Computed values

- 3-layer WS₂ with AbA BcB CaC stacking, stacking listed bottom to top, anions in uppercase, under an out-of-plane electric field D/ε0, positive pointing up, fixed atomic positions: HSE06 on r2SCAN+rVV10 geometries (remark: not checked against measurements) area-normalized OOP electronic polarizability over ε_0 (slope of the potential step ΔV vs. applied field) 15.12 Å
- 4-layer MoSe₂ nanosheet with AbA–BcB–AbA–BcB interlayer registry, stacking listed bottom to top, anions in uppercase, under an out-of-plane electric field D/ε0, positive pointing up, fixed atomic positions: LDA (remark: not checked against measurements) area-normalized OOP electronic polarizability over ε_0 (slope of the potential step ΔV vs. applied field) 22.60 Å
- R-type WS₂/MoS₂ heterobilayer (WS₂ on top) with AbA BcB stacking, sites bottom → top, anions uppercase, strained to one lattice, vertical D-field applied and quoted as D/ε_0, + = up, ions fixed: r2SCAN+rVV10 (remark: not checked against measurements) area-normalized OOP electronic polarizability over ε_0 (slope of the potential step ΔV vs. applied field) 10.20 Å